formula & space group & system & functional & remark & surface energy σ [J/m^2] \\
\hline
tetragonal GaIn$_{4}$Ti$_{5}$ & No. 123 & (1 1 0) facet, 8.3 Å slab & SevenNet-0 (machine-learned potential) & - & 1.3 \\
orthorhombic Fe$_{2}$UCSi & No. 63 & (1 0 0) facet, 7.3 Å slab & MACE-MPA-0 (machine-learned potential) & - & 2.1 \\
trigonal Ni$_{2}$Co$_{7}$ & No. 162 & (10-10) facet, 11.0 Å slab & DFT (r2SCAN) & - & 2.6 \\
TiPd2 & I4/mmm & (001) surface, 8.6 Å film & DFT (LDA) & doubtful: it includes the strain energy of another functional's geometry & 2.1 \\
δ-Bi$_{2}$Pt & - & (0 1 0) facet, 10.2 Å slab & DFT-PBEsol & - & 0.7 \\
HfTi2GeO8 & Immm & (001) surface, 9.8 Å film & BEEF-vdW & doubtful: it includes the strain energy of another functional's geometry & 0.8 \\
monoclinic CuPdCa$_{3}$ & No. 11 & (0 1 0) facet, 4.2 Å slab & optB88-vdW & - & 0.8 \\
monoclinic Sn$_{2}$Au$_{3}$Pd$_{2}$ & No. 12 & (0 1 0) facet, 7.0 Å slab & hybrid DFT (HSE06) & doubtful: it includes the strain energy of another functional's geometry & 1.0 \\
tetragonal Pt$_{2}$HfScSr & No. 119 & (1 0 0) facet, 9.1 Å slab & DFT (r2SCAN) & - & 1.4 \\
hexagonal BiSnAu$_{2}$ & No. 187 & (11-20) facet, 4.5 Å slab & PET-OMAD-S (machine-learned potential) & - & 0.6 \\
Ti5Se4 & I4/m & (101) surface, 6.5 Å film & DFT-PBEsol & - & 1.5 \\
monoclinic GaTi$_{3}$C & No. 12 & (1 1 0) facet, 5.9 Å slab & PET-MAD-S 1.6 (machine-learned potential) & - & 2.6 \\